| compound | case | method | remark | thermochemical threshold E_th(0 K) [eV] |
|---|---|---|---|---|
| gas-phase SiH₃⁺ formation via e⁻ + La(SiH₃)Cl₂ → LaCl₂ + SiH₃⁺ + 2e⁻ | - | PBE0-D3(BJ)//ωB97X-D3(BJ) | not checked against measurements | 10.54 |
| gas-phase dissociative ionization e⁻ + AlHPh → AlPh + H⁺ + 2 e⁻ | - | r²SCAN-D4//ωB97X-D3(BJ) | not checked against measurements | 15.82 |
| gas-phase dissociative ionization e⁻ + Cu(acac) → Cu⁺ + acac + 2 e⁻ | acac: acetylacetonato | ωB97M-V//ωB97X-D3(BJ) | not checked against measurements | 11.11 |
| gas-phase dissociative ionization e⁻ + BMe2 → BMe⁺ + CH3 + 2 e⁻ | - | CCSD(T)//ωB97X-D3(BJ) | not checked against measurements | 11.91 |
| gas-phase ion-pair formation e⁻ + SnCl2(OMe2) → SnCl2⁻ + Me2O⁺ + e⁻ | - | ωB97M-V//ωB97X-D3(BJ) | not checked against measurements | 8.89 |
| e + BH₃(AsH₃) → BH₂(AsH₃)⁻ + H (gas-phase dissociative attachment, rearranged anion) | - | PBE0-D3(BJ)//ωB97X-D3(BJ) | not checked against measurements | 0.54 |
| gas-phase dissociative electron attachment e⁻ + GeMe(OMe)3 → Ge(OMe)3⁻ + CH3 | - | ωB97M-V//ωB97X-D3(BJ) | not checked against measurements | 0.84 |
| gas-phase dissociative electron attachment e⁻ + SiEt2Cl → SiEtCl + C2H5⁻ | - | r²SCAN-D4//ωB97X-D3(BJ) | not checked against measurements | 2.75 |
| gas-phase dissociative ionization e⁻ + AlH(OtBu) → AlH + OtBu⁺ (rearranged) + 2 e⁻ | - | ωB97M-V//ωB97X-D3(BJ) | not checked against measurements | 9.16 |
| Cl⁺ fragment ion production via e⁻ + Hf(CF₃)Cl₃ → Hf(CF₃)Cl₂ + Cl⁺ + 2e⁻ in the gas phase | - | PBE0-D3(BJ)//ωB97X-D3(BJ) | not checked against measurements | 18.33 |
| SiH + rearranged NiPr₂⁺ + 2e⁻ channel in the electron ionization of gas-phase SiH(NiPr₂) | - | ωB97M-V//ωB97X-D3(BJ) | not checked against measurements | 9.15 |
| gas-phase dissociative ionization e⁻ + Si(OMe)2(OEt) → Si(OMe)(OEt) + OCH3⁺ (rearranged) + 2 e⁻ | - | ωB97M-V//ωB97X-D3(BJ) | not checked against measurements | 9.79 |
| reaction Mg(CF₃)Cl(g) + e⁻ → Mg(CF₃)⁻(g) + Cl(g) | - | B2GP-PLYP-D3(BJ)//ωB97X-D3(BJ) | not checked against measurements | 3.16 |
| gas-phase dissociative electron attachment e⁻ + V(vinyl)Cl3 → V(vinyl)Cl2⁻ (rearranged) + Cl | - | PBE0-D3(BJ)//ωB97X-D3(BJ) | not checked against measurements | 1.05 |
| F⁺ fragment ion production via e⁻ + SiF(SH) → Si(SH) + F⁺ + 2e⁻ in the gas phase | - | CCSD(T)//ωB97X-D3(BJ) | not checked against measurements | 23.45 |
| the gas-phase dissociative ionization e⁻ + Ti(iPr)(OMe)3 → Ti(iPr)(OMe)2 + OCH3⁺ (rearranged) + 2 e⁻ | - | B2GP-PLYP-D3(BJ)//ωB97X-D3(BJ) | not checked against measurements | 11.80 |